Calculations on Hf substituting for Zr (6-fold site) in Zr3W3Al2C4 (space group P-3m1) (1 in 12) with r²SCAN+SOC yield a density of states within about 0.4 eV of the Fermi level of 0.351 states/eV per atom. Calculations on a hafnium atom occupying a niobium lattice site in TiTaNbMo$_{6}$ (space group Fmm2) (substituted fraction x = 1/4) with N12 yield a density of states within about 0.4 eV of the Fermi level of 0.771 states/eV per atom. Calculations on the neutral calcium vacancy in Ca$_{2}$Pt$_{6}$Si$_{3}$ (space group P31m) (33-atom supercell) with PBEsol yield a density of states within about 0.4 eV of the Fermi level of 0.406 states/eV per atom. With HISS, we obtain for Zr$_{6}$N$_{5}$ (space group C2/m) a density of states within about 0.4 eV of the Fermi level of 0.309 states/eV per atom.